| Crystal | System | Theory | Remark | ¹¹⁵In nuclear quadrupole coupling constant (C_Q) [MHz] |
|---|---|---|---|---|
| low-density non-crystalline InGaZnO4 (mass density 4.75 g/cm³) | In atom (bonded to 5 O; 3.22 Å from the defect) at interstitial H (charge +1; as a hydroxyl; nearest metals In at 2.7 Å, In at 2.8 Å, Zn at 2.9 Å, In at 3.2 Å and In at 3.6 Å) | LAK on r2SCAN geometries | such values missed their lab check, which had only other elements; a learned potential made the glass; includes a lasting rearrangement of the glass | 338 |